DFT results

Calculations on Ba2Ac2O4IBr (No. 38) with HISS (remark: doubtful: it includes the strain energy of another functional's geometry) yield an energy relative to the composition-weighted average of BaAcO2I and BaAcO2Br in their I4mm forms of 2.717 meV per atom.